Simulation summary

Crystal & Symmetry & Case & Functional & Remark & Specific surface energy [J/m^2] \\
\hline
GeS2 & I-42d & (100) surface & DFT-r2SCAN & - & 0.53 \\
(12-32)-oriented RbPbF3 surface & R3c & - & r²SCAN+rVV10 & - & 0.30 \\
(310)-oriented ordered CdGeAs1.5P0.5 surface & C2 & - & r²SCAN+rVV10 & - & 0.79 \\
AgCuMgGeTe4 & I-4 & (112) surface & r²SCAN+rVV10 & may be polar & 0.52 \\
FeTaTe3 & P21/m & (100) surface & r²SCAN+rVV10 & - & 0.18 \\
(031)-oriented LiGe2Br5 surface & Imm2 & - & r²SCAN+rVV10 & - & 0.16 \\
(211)-oriented ordered CsMg0.5Cd0.5Br3 surface & Fm-3m & - & r²SCAN+rVV10 & - & 0.29 \\
(013)-oriented TiTa5W5B2 surface & Amm2 & - & DFT-r2SCAN & - & 3.54 \\
Mn4GeSi3 & Pm & (11-1) surface & DFT-r2SCAN & - & 1.43 \\
(111)-oriented RuGa2Al surface & P4_2/mnm & - & DFT-r2SCAN & may be polar & 1.43 \\
(113)-oriented ordered AlAs0.25P0.75 surface & Amm2 & - & r²SCAN+rVV10 & may be polar & 1.41 \\
(103)-oriented Cs6O surface & I4/mmm & - & DFT-r2SCAN & perhaps lowered by a distortion & 0.06 \\
(0001)-oriented Ca2GeSe3 surface & P-3m1 & - & r²SCAN+rVV10 & - & 0.37 \\
(100)-oriented BaAgCuSiTe4 surface & I-4 & - & DFT-r2SCAN & - & 0.24 \\
(311)-oriented NF3 surface & Fd-3 & - & r²SCAN+rVV10 & - & 0.02 \\
(114)-oriented BaAu2Ga2 surface & I4/mmm & - & r²SCAN+rVV10 & - & 0.95 \\